Computed values

YNiO3 (yttrium nickelate) in No. 62 by r2SCAN → net spin moment 0.20 μB/atom
MnGe2F6 in No. 14 by r2SCAN+U → net spin moment 0.00 μB/atom
Ca2Ir3O8 in No. 166 by r2SCAN → net spin moment 0.08 μB/atom
CsTiI3 in No. 15 by r2SCAN+U+rVV10 → net spin moment 0.00 μB/atom
melilite-type Ba2MnSi2O7 by r2SCAN+U → net spin moment 0.00 μB/atom
FeSiF6 in No. 2 by r2SCAN+U → net spin moment 0.00 μB/atom
LiIrF6 in R-3 by r2SCAN → net spin moment 0.00 μB/atom
AgCrTeO6 in No. 9 by r2SCAN → net spin moment 0.00 μB/atom